{"formula": "Ti2Ru(001) surface", "sg": "Cmcm", "case": "film 11.0 angstroms in thickness", "xc": "HSE06 hybrid DFT", "work function [eV]": 4.64}
{"formula": "Ba2V3O9", "sg": "P21", "xc": "HSE06 hybrid DFT", "calculated gap between filled and empty levels [eV]": 2.888, "largest spin moment on one atom [μB]": 0.781}
{"formula": "Nb6VPd", "sg": "I4/mmm", "xc": "r2SCAN meta-GGA", "density of states within about 0.4 eV of the Fermi level [states/eV per atom]": 0.996}
{"formula": "CsCuO", "sg": "I4/mmm", "xc": "vdW-DF3-opt1", "calculated band gap [eV]": 0.99}
{"formula": "MgLu2TiO6", "sg": "R-3", "case": "(11-20) surface, 5.4 Å film", "xc": "HISS", "calculated band gap [eV]": 5.79}
{"formula": "Zr4Ta2C5", "sg": "C2/m", "case": "(110) surface, 9.3 Å film", "xc": "DFT-LDA", "density of states within about 0.2 eV of the Fermi level [states/eV per atom]": 0.494}
{"formula": "LaAl", "sg": "Cmcm", "case": "cadmium on the aluminum site (Cd_Al) (4-fold site), 25% Cd substitution", "xc": "DFT (PBEsol)", "density of states within about 0.4 eV of the Fermi level [states/eV per atom]": 0.740}
{"formula": "MgPd2Cu", "case": "(110)-oriented film, around 11 angstroms thick, outermost copper swapped out for gold", "xc": "vdW-DF", "density of states within about 0.2 eV of the Fermi level [states/eV per atom]": 0.238}
{"formula": "perovskite YRuO3(001) surface", "case": "film 7.7 angstroms in thickness", "xc": "r2SCAN meta-GGA", "mean distance to the nearest neighbour [Å]": 2.034, "distance between the film's outermost nuclei [Å]": 6.689, "shortest distance between two atoms [Å]": 1.923}
{"formula": "Ca2PdCuAl4(010) surface", "sg": "Amm2", "case": "film 10.4 angstroms in thickness", "xc": "r2SCAN meta-GGA", "work function [eV]": 3.78}
{"formula": "CaThBr6", "sg": "Pmma", "case": "nanosheet, 1 monolayer", "xc": "rVV10", "remark": "doubtful: a label or description may not fit the structure that was computed", "electron affinity [eV]": 4.42}
{"formula": "V2Mo5", "sg": "C2/m", "xc": "HSE06 hybrid DFT", "density of states within about 0.2 eV of the Fermi level [states/eV per atom]": 0.435}
{"formula": "VWTaC3", "sg": "P3m1", "case": "chromium on the vanadium site (Cr_V), 1 of 4 replaced", "xc": "PET-OMat-S (machine-learned potential)", "substitution energy [eV]": 1.31}
{"formula": "ZrSSe", "sg": "Pmn21", "case": "tellurium on the sulfur site (Te_S) (site 2 of 2), 12.5% Te substitution", "xc": "HSE06+D3(BJ)", "calculated widest gap near the Fermi level [eV]": 0.705, "calculated gap between filled and empty levels [eV]": 0.705, "observed": "ZrSSe (P-3m1): band gap = 1.46 eV (single crystal, n-type, approximate)"}
{"formula": "Li2BaAs2", "sg": "I4/mmm", "xc": "HSE06 hybrid DFT", "calculated widest gap near the Fermi level [eV]": 0.607, "calculated gap between filled and empty levels [eV]": 0.607}
{"formula": "Ag4Cu3(001) surface", "sg": "C2/m", "case": "film 22.6 angstroms in thickness", "xc": "SCAN+rVV10", "remark": "doubtful: it includes the strain energy of another functional's geometry", "surface energy [J/m²]": 1.30}